Calculated properties

## Ti4O5 (space group I4/m), (100) surface, 6.6 Å film
r2SCAN+D3(BJ)-ATM results
N(E) within ~0.2 eV of EF: 0.332 states/eV per atom